Computed values

We ran HSE06 on tetragonal ZrTa2Al4 (I4/mmm) (remark: doubtful: the average over energy may be far from the value at the Fermi level itself, and can even change the other way) and found that its density of states within about 0.2 eV of the Fermi level is 0.212 states/eV per atom.